| Formula | Space group | System | Method | Remark | Surface energy [J/m2] |
|---|---|---|---|---|---|
| MgLa2Y | I-4m2 | (100) surface, 4.9 Å film | HISS | doubtful: it includes the strain energy of another functional's geometry | 0.68 |
| W<sub>3</sub>GeSi<sub>5</sub> | I4mm | (110) face, slab thickness = 4.6 Å | N12 | doubtful: it includes the strain energy of another functional's geometry | 2.53 |
| Ca<sub>2</sub>GeS<sub>4</sub> | Fddd | (001) face, slab thickness = 3.8 Å | DFT-HSE06 | - | 0.41 |
| RbMgSbBr<sub>6</sub> | P312 | (11-20) face, slab thickness = 7.1 Å | SOGGA | doubtful: it includes the strain energy of another functional's geometry | 0.13 |
| PdNi3GeSi | P3m1 | (11-20) surface, 5.9 Å film | DFT-PBEsol | - | 1.75 |
| Mg3Au2Ag2 | R-3m | (0001) surface, 20.1 Å film | vdW-DF3-opt1 | doubtful: it includes the strain energy of another functional's geometry | 1.08 |
| Sr<sub>2</sub>Mg<sub>6</sub>Zn<sub>3</sub> | P-62m | (10-10) face, slab thickness = 14.7 Å | MACE-MPA-0 (machine-learned potential) | - | 0.52 |
| La<sub>3</sub>P<sub>2</sub>S | P-3m1 | (11-20) face, slab thickness = 8.4 Å | DFT-HSE06 | doubtful: it includes the strain energy of another functional's geometry | 1.23 |
| Mg<sub>2</sub>ZnSi | Amm2 | (010) face, slab thickness = 11.7 Å | DFT-PBEsol | - | 0.96 |
| Pt<sub>2</sub>NiGe<sub>4</sub> | R-3m | (11-20) face, slab thickness = 3.9 Å | DFT-r2SCAN | doubtful: the cells may differ in a second way, such as a distortion that only some of them made, so their differences needn't come from the stated change | 0.98 |
| CoNi<sub>2</sub>Cu | P4/mmm | (110) face, slab thickness = 5.2 Å | DFT-r2SCAN | - | 2.37 |
| CaVGe<sub>3</sub> | P6<sub>3</sub>/mmc | (11-20) face, slab thickness = 12.3 Å | DFT-PBEsol | - | 1.39 |
| Y2Sc3GaN6 | C2/m | (100) surface, 13.7 Å film | DFT-r2SCAN | - | 0.94 |
| InBiSe<sub>2</sub> | R-3m | (10-10) face, slab thickness = 8.5 Å | HISS+SOC | doubtful: it includes the strain energy of another functional's geometry | 0.30 |
| Y3Zn2Ga | P4/mmm | (110) surface, 7.5 Å film | DFT-r2SCAN | - | 1.14 |
| InNiSb | F-43m | (110) face, slab thickness = 4.4 Å | SG4 | doubtful: it includes the strain energy of another functional's geometry | 0.87 |
| YPd<sub>7</sub>Si<sub>2</sub> | I4/mmm | (100) face, slab thickness = 4.0 Å | r2SCAN+D3(BJ) | doubtful: it includes the strain energy of another functional's geometry | 1.92 |
| Mg<sub>2</sub>Tl | P-62m | (10-10) face, slab thickness = 14.1 Å | DFT-HSE06 | doubtful: it includes the strain energy of another functional's geometry | 0.61 |
| U<sub>2</sub>SbAsSe<sub>2</sub> | P2<sub>1</sub>/m | (010) face, slab thickness = 4.0 Å | MACE-MPA-0 (machine-learned potential) | - | 0.58 |
| SrAgIn<sub>2</sub> | R-3m | (11-20) face, slab thickness = 4.7 Å | optPBE-vdW | - | 0.65 |
| MnCo2 | Cmcm | (001) surface, 7.8 Å film | vdW-DF2 | doubtful: it includes the strain energy of another functional's geometry | 2.03 |
| CuGaGe | F-43m | (110) face, slab thickness = 6.1 Å | DFT (LDA) | doubtful: it includes the strain energy of another functional's geometry | 1.06 |
| YNiGe<sub>2</sub> | Cmcm | (100) face, slab thickness = 4.0 Å | DFT (LDA) | doubtful: it includes the strain energy of another functional's geometry | 1.47 |
| RuAl<sub>8</sub> | I4/mmm | (100) face, slab thickness = 12.6 Å | DFT-r2SCAN | - | 1.05 |
| TiRh | Cmcm | (010) surface, 9.3 Å film | DFT-PBEsol | - | 1.88 |
| Mg<sub>4</sub>Ag<sub>3</sub>Sn | R-3m | (11-20) face, slab thickness = 4.7 Å | DFT (LDA) | doubtful: it includes the strain energy of another functional's geometry | 0.96 |
| In<sub>3</sub>Ga<sub>2</sub>P<sub>2</sub>As<sub>3</sub> | Cm | (010) face, slab thickness = 8.2 Å | HISS | doubtful: it includes the strain energy of another functional's geometry | 0.68 |
| Mn4FeNi5 | C2/m | (100) surface, 11.5 Å film | HSEsol | doubtful: it includes the strain energy of another functional's geometry | 2.09 |
| BaCd | Pm-3m | (110) face, slab thickness = 5.9 Å | PET-MAD-S 1.6 (machine-learned potential) | - | 0.42 |
| MgScRhPd | F-43m | (110) face, slab thickness = 4.5 Å | DFT-PBEsol | - | 1.45 |
| MnNi<sub>4</sub>Ge | C2/m | (100) face, slab thickness = 15.0 Å | DFT-r2SCAN | - | 2.25 |
| V3WAl2C2 | P3m1 | (11-20) surface, 5.8 Å film | DFT-PBEsol | - | 3.11 |